Simulation summary

W3VCN3 (Amm2) / PBEsol+DMFT / largest persistent d-electron local moment in the paramagnet: 0.149 Bohr magnetons / largest unscreened (instantaneous) d-shell local moment: 1.718 Bohr magnetons / quasiparticle mass enhancement factor m*/m_b: 1.088
NiSnSb (F-43m) / PBEsol+DMFT / largest persistent d-electron local moment in the paramagnet: 0.060 Bohr magnetons / largest unscreened (instantaneous) d-shell local moment: 0.959 Bohr magnetons / quasiparticle mass enhancement factor m*/m_b: 1.139
MoZr2C2N (P-3m1) / PBEsol+DMFT / largest persistent d-electron local moment in the paramagnet: 0.106 Bohr magnetons / largest unscreened (instantaneous) d-shell local moment: 1.748 Bohr magnetons / quasiparticle mass enhancement factor m*/m_b: 1.062
GaZnRhIr (F-43m), (110) biaxial strain, ε = -3% / PBEsol+DMFT / largest persistent d-electron local moment in the paramagnet: 0.025 Bohr magnetons / largest unscreened (instantaneous) d-shell local moment: 1.116 Bohr magnetons / quasiparticle mass enhancement factor m*/m_b: 1.047
Co2WGeSi2 (P4mm) / PBEsol+DMFT / largest persistent d-electron local moment in the paramagnet: 0.130 Bohr magnetons / largest unscreened (instantaneous) d-shell local moment: 1.332 Bohr magnetons / quasiparticle mass enhancement factor m*/m_b: 1.163
VSi2 (Fm-3m) / PBEsol+DMFT / largest persistent d-electron local moment in the paramagnet: 0.908 Bohr magnetons / largest unscreened (instantaneous) d-shell local moment: 2.072 Bohr magnetons / quasiparticle mass enhancement factor m*/m_b: 1.721
Ta2Ru (I4/mmm) / PBEsol+DMFT / largest persistent d-electron local moment in the paramagnet: 0.154 Bohr magnetons / largest unscreened (instantaneous) d-shell local moment: 1.518 Bohr magnetons / quasiparticle mass enhancement factor m*/m_b: 1.126
NbHf3N3 (R3m) / PBEsol+DMFT / largest persistent d-electron local moment in the paramagnet: 0.008 Bohr magnetons / largest unscreened (instantaneous) d-shell local moment: 1.600 Bohr magnetons / quasiparticle mass enhancement factor m*/m_b: 1.030
Mn2YGeSi (I4mm) / PBEsol+DMFT / largest persistent d-electron local moment in the paramagnet: 1.988 Bohr magnetons / largest unscreened (instantaneous) d-shell local moment: 2.642 Bohr magnetons
Hf4RhZn (P4/mmm) / PBEsol+DMFT / largest persistent d-electron local moment in the paramagnet: 0.064 Bohr magnetons / largest unscreened (instantaneous) d-shell local moment: 1.219 Bohr magnetons / quasiparticle mass enhancement factor m*/m_b: 1.024
TiSrGe (P4/nmm) / PBEsol+DMFT / largest persistent d-electron local moment in the paramagnet: 0.426 Bohr magnetons / largest unscreened (instantaneous) d-shell local moment: 1.690 Bohr magnetons / quasiparticle mass enhancement factor m*/m_b: 1.345
Al3CuTi (P3m1) / PBEsol+DMFT / largest persistent d-electron local moment in the paramagnet: 0.262 Bohr magnetons / largest unscreened (instantaneous) d-shell local moment: 1.707 Bohr magnetons / quasiparticle mass enhancement factor m*/m_b: 1.165
NbMo (Fd-3m) / PBEsol+DMFT / largest persistent d-electron local moment in the paramagnet: 0.024 Bohr magnetons / largest unscreened (instantaneous) d-shell local moment: 1.765 Bohr magnetons / quasiparticle mass enhancement factor m*/m_b: 1.094
SnCuNb4 (I422), using the Nb4CuGa cell parameters / PBEsol+DMFT / largest persistent d-electron local moment in the paramagnet: 0.109 Bohr magnetons / largest unscreened (instantaneous) d-shell local moment: 1.756 Bohr magnetons / quasiparticle mass enhancement factor m*/m_b: 1.109
ScMnAsO (P4/nmm), +0.5% biaxial strain in the (001) plane / PBEsol+DMFT / largest persistent d-electron local moment in the paramagnet: 3.214 Bohr magnetons / largest unscreened (instantaneous) d-shell local moment: 3.454 Bohr magnetons
PdHf2 (I4/mmm) / PBEsol+DMFT / largest persistent d-electron local moment in the paramagnet: 0.028 Bohr magnetons / largest unscreened (instantaneous) d-shell local moment: 0.806 Bohr magnetons / quasiparticle mass enhancement factor m*/m_b: 1.007
Ni2ScCaAs2 (P-3m1) / PBEsol+DMFT / largest persistent d-electron local moment in the paramagnet: 0.079 Bohr magnetons / largest unscreened (instantaneous) d-shell local moment: 0.944 Bohr magnetons / quasiparticle mass enhancement factor m*/m_b: 1.276
TiSi3C4 (P3m1), 2.5 GPa / PBEsol+DMFT / largest persistent d-electron local moment in the paramagnet: 0.037 Bohr magnetons / largest unscreened (instantaneous) d-shell local moment: 1.470 Bohr magnetons
1T-NbSe2 (P-3m1), sheared by +5.4% between the [11-20] and [0001] axes / PBEsol+DMFT / largest persistent d-electron local moment in the paramagnet: 0.186 Bohr magnetons / largest unscreened (instantaneous) d-shell local moment: 1.715 Bohr magnetons / quasiparticle mass enhancement factor m*/m_b: 1.137
SrPdP (I41md), -0.5% uniaxial strain along [100] / PBEsol+DMFT / largest persistent d-electron local moment in the paramagnet: 0.024 Bohr magnetons / largest unscreened (instantaneous) d-shell local moment: 0.667 Bohr magnetons / quasiparticle mass enhancement factor m*/m_b: 1.017
GaAlRh3Fe (I4/mmm) / PBEsol+DMFT / largest persistent d-electron local moment in the paramagnet: 2.993 Bohr magnetons / largest unscreened (instantaneous) d-shell local moment: 3.115 Bohr magnetons
fct PtFe / PBEsol+DMFT / largest persistent d-electron local moment in the paramagnet: 2.673 Bohr magnetons / largest unscreened (instantaneous) d-shell local moment: 2.873 Bohr magnetons
GaMn (P2_13) / PBEsol+DMFT / largest persistent d-electron local moment in the paramagnet: 2.915 Bohr magnetons / largest unscreened (instantaneous) d-shell local moment: 3.229 Bohr magnetons
In3AgRh2 (P4/mmm) / PBEsol+DMFT / largest persistent d-electron local moment in the paramagnet: 0.066 Bohr magnetons / largest unscreened (instantaneous) d-shell local moment: 1.127 Bohr magnetons / quasiparticle mass enhancement factor m*/m_b: 1.091